Simulation summary

## amorphous In-Ga-Zn oxide (In:Ga:Zn = 3:2:1), O atom (bonded to 1 In and 2 Ga; to 2 In and 2 Ga without the defect; 2.29 Å from the defect) at an O vacancy holding two H (charge 0; as two H on metals; the missing O was bonded to 2 In and 2 Ga; nearest metals Ga at 1.6 Å, Ga at 1.9 Å, In at 2.9 Å, In at 3.4 Å and In at 3.5 Å)
LAK on r²SCAN geometries results
remark: such values missed their lab check; a learned potential made the glass; includes a lasting rearrangement of the glass
¹⁷O C_Q: 5.03 MHz

## hexagonal lanthana (space group P-3m1, #164), substitutional K impurity at the La site
r²SCAN results
remark: this charge state isn't settled
shortest K–O bond length, q = +1: 2.49 Å
K dopant offset from the lattice site at q = +1: 0.55 Å

## surface reaction ZrCpCl3* + AlH₃* → ZrCpCl2* + AlH₃Cl* on the Al-terminated (110) surface of D0_23 ZrAl₃
harmonic transition-state theory on optB88-vdW//rev-vdW-DF2 results
remark: the same calculation in rev-vdW-DF2 missed its lab check on barriers; the saddle is mainly another motion than the bond's breaking; further bonds break past the saddle
log10 of the forward rate constant in site⁻¹ s⁻¹ at 200 °C and unit coverages: 7.1
log10 of the forward rate constant in site⁻¹ s⁻¹ at 300 °C and unit coverages: 8.0
log10 of the forward rate constant in site⁻¹ s⁻¹ at 400 °C and unit coverages: 8.7
log10 of the reverse rate constant in s⁻¹ at 300 °C, per site at unit coverages: 7.1

## Pd2Si (space group P-62m), Fe2P-type structure, in tension along [10-10], other stresses relaxed
RPBE results
remark: the same calculation in r2SCAN missed its lab check; the structure may change to another form before the highest stress; in r2SCAN an instability sets in before the peak
ideal tensile strength (ITS, first local maximum in true stress): 11.8 GPa

## B4C (space group Cm), interstitial Ag
r²SCAN with HSE06 band edges results
remark: a lower state may be missing; less sure for a partly filled d or f shell; the host's gap may be too narrow
trap level Et − Ev (1+/1−): 2.73 eV
trap depth Ec − Et (1+/1−): 1.07 eV

## gas-phase dissociative electron attachment e⁻ + MgH(NEt2) → MgH⁻ + NEt2
PBE0-D3(BJ)//ωB97X-D3(BJ) results
remark: not checked against measurements
thermochemical threshold Eth(0 K): 2.07 eV

## Si3N4 on the polar faces of Al0.25Ga0.75N, Si atom (bonded to 3 N at 1.75 to 1.85 Å and 2 Si at 2.28 to 2.48 Å; 1.3 Å from the defect's centre; 4.7 Å into the amorphous Si3N4 from the interface at the N face (000-1) of Al0.25Ga0.75N) at an N vacancy (charge -1; 5.3 Å into the amorphous Si3N4 from the interface at the N face (000-1) of Al0.25Ga0.75N) in a stack
HSE06 ΔSCF results
remark: atoms' shifts narrowly missed their lab check; one small model of the interface; the frozen core made Si's shifts 12% too large in test molecules
ΔEB(Si 2p) referenced to the average line position inside the a-Si₃N₄ layer without the defect: -1.91 eV

## V_Ga near the interface of SiO₂ on polar Al₀.₂₅Ga₀.₇₅N surfaces, interface 1 (SiO₂ against metal-polar (0001) Al₀.₂₅Ga₀.₇₅N), 5.8 Å into Al₀.₂₅Ga₀.₇₅N, bonded to 4 N
HSE06 results
remark: one site in one model; the defect moves or rebonds away from this site; this method missed its lab check
isotropic part of the 14N hyperfine tensor at the atom with the largest spin, charge state +4: 28.5 MHz